Simulation summary

- gas-phase reaction Zn(C2H5)2 → ZnH(C2H5) + C2H4: CCSD(T)//PBE0-D3(BJ) (remark: the same calculation in ωB97M-V missed its lab check) 298 K enthalpy of reaction 105.9 kJ/mol
- the gas-phase reaction Ru(chd)(CO)2 + Si(OH)2(OSiH3)2 → RuH(OSi(OH)(OSiH3)2)(chd)(CO)2, second reactant: a molecular model of a geminal silanol; surface modeled: silica; chd: 1,3-cyclohexadiene: PW6B95-D3(BJ)//ωB97X-D3(BJ) (remark: not checked against measurements; the new group bends back onto the metal, which a surface may not allow) H(products) − H(reactants) at 298 K -41.4 kJ/mol
- reaction Ta(N(CH3)2)5(g) + Si2H6(g) → Ta(N(CH3)2)4(SiH3)(g) + SiH3N(CH3)2(g): PBE0-D3(BJ)//ωB97X-D3(BJ) (remark: not checked against measurements) H(products) − H(reactants) at 298 K 14.8 kJ/mol
- gas-phase conversion of TaBr4I to TaBr3I2 via protonolysis by HI with release of HBr: ωB97M-V//ωB97X-D3(BJ) (remark: this method missed its lab check on transition metals' reaction enthalpies) H(products) − H(reactants) at 298 K 13.2 kJ/mol, ΔG_rxn (100 °C, 1 bar) 14.0 kJ/mol, ΔG_rxn (200 °C, 1 bar) 14.4 kJ/mol, ΔG_rxn (300 °C, 1 bar) 14.7 kJ/mol, ΔG_rxn (400 °C, 1 bar) 15.1 kJ/mol
- gas-phase oxidative addition Rh(MeCp) + CH4 → RhH(MeCp)(CH3): CCSD(T)//ωB97X-D3(BJ) (remark: the same calculation in ωB97M-V missed its lab check on transition metals' reaction enthalpies) H(products) − H(reactants) at 298 K -85.7 kJ/mol
- the gas-phase ligand exchange MoHF5 + BH3 → MoH2F4 + BH2F: PBE0-D3(BJ)//ωB97X-D3(BJ) (remark: not checked against measurements; a species has a lower, rearranged form) H(products) − H(reactants) at 298 K -96.6 kJ/mol
- gas-phase formation of HfF3I and SiH2FI from HfF4 and SiH2I2 via ligand exchange: PW6B95-D3(BJ)//ωB97X-D3(BJ) (remark: not checked against measurements) H(products) − H(reactants) at 298 K -15.4 kJ/mol
- gas-phase conversion of SiClF2CH3 to SiClF3 via protonolysis by HF with release of CH4: CCSD(T)//ωB97X-D3(BJ) H(products) − H(reactants) at 298 K -131.2 kJ/mol
- the gas-phase protolysis Ga(CH3)3 + PH3 → Ga(CH3)2(PH2) + CH4: PBE0-D3(BJ)//ωB97X-D3(BJ) H(products) − H(reactants) at 298 K -66.4 kJ/mol
- the gas-phase ligand exchange ScBr3 + Al(C2H5)3 → Sc(C2H5)Br2 + Al(C2H5)2Br: CCSD(T)//ωB97X-D3(BJ) (remark: not checked against measurements) H(products) − H(reactants) at 298 K 19.2 kJ/mol
- gas-phase abstraction Mo((CH3)3CN)2(N(CH3)2)2 + CH3 → Mo((CH3)3CN)2(CH3NCH2)(N(CH3)2) + CH4: ωB97M-V//ωB97X-D3(BJ) (remark: this method missed its lab check on transition metals' reaction enthalpies) H(products) − H(reactants) at 298 K -70.8 kJ/mol, ΔG_rxn (100 °C, 1 bar) -70.9 kJ/mol, ΔG_rxn (200 °C, 1 bar) -70.9 kJ/mol, ΔG_rxn (300 °C, 1 bar) -70.8 kJ/mol, ΔG_rxn (400 °C, 1 bar) -70.8 kJ/mol
- gas-phase conversion of WH2(O)Cl2 to WH3(O)Cl via protonolysis by H2 with release of HCl: CCSD(T)//ωB97X-D3(BJ) (remark: the same calculation in ωB97M-V missed its lab check on transition metals' reaction enthalpies) H(products) − H(reactants) at 298 K 87.2 kJ/mol